First-principles data

Task: estimate the DFT-LDA result for a Cd2SSe(001) slab (Pmmn, #59) (7.8 Å thick film).
Answer: mean density of states in a window of roughly ±0.2 eV centred on E_F 0.095 states/eV per atom

Task: estimate the DFT (PBEsol) result for a Ga4ZnMg3(100) slab (Immm, #71) (7.5 Å thick film) (remark: doubtful).
Answer: mean density of states in a window of roughly ±0.2 eV centred on E_F 0.353 states/eV per atom

Task: estimate the BEEF-vdW result for SnTa8 (I4/mmm, #139).
Answer: mean density of states in a window of roughly ±0.2 eV centred on E_F 1.057 states/eV per atom

Task: estimate the r2SCAN meta-GGA result for a Pt4BaSi4(100) slab (I4/m, #87) (16.9 Å thick film) (remark: doubtful).
Answer: mean density of states in a window of roughly ±0.2 eV centred on E_F 0.270 states/eV per atom

Q: What does HSE06 hybrid DFT give for a (100)-cut slab of Mo6WTa2 (ca. 12 Å thick, in the ordered crystal's own setting)?
A: The mean density of states in a window of roughly ±0.2 eV centred on E_F is 0.489 states/eV per atom.

Task: estimate the TASK result for an In8ZnAg3(111) slab (Pm-3m, #221) (11.3 Å thick film) (remark: doubtful).
Answer: mean density of states in a window of roughly ±0.2 eV centred on E_F 0.401 states/eV per atom

Task: estimate the DFT (PBEsol) result for a Pt8Ir(110) slab (I4/mmm, #139) (17.6 Å thick film).
Answer: mean density of states in a window of roughly ±0.2 eV centred on E_F 1.765 states/eV per atom

Q: What does HSE06 hybrid DFT give for the (001) surface of LaZrCu (Cmcm) (7.4 Å film)?
A: The mean density of states in a window of roughly ±0.2 eV centred on E_F is 1.002 states/eV per atom.